Computed values

With r2SCAN meta-GGA, we obtain for LaRhTeO6 in P-31c a vibrational free energy F_vib at T = 50 K of 69 meV/atom, a vibrational free energy F_vib at T = 100 K of 67 meV/atom, a vibrational free energy F_vib at T = 200 K of 58 meV/atom, a vibrational free energy F_vib at T = 298 K of 42 meV/atom, a vibrational free energy F_vib at T = 600 K of -43 meV/atom and a vibrational free energy F_vib at T = 1000 K of -210 meV/atom.

With PBEsol with spin–orbit coupling, we obtain for In3SbTe2 in Immm a plasma frequency along the a axis of 5.8 eV, a ħω_p,b of 6.2 eV and a c-axis plasma frequency of 5.5 eV.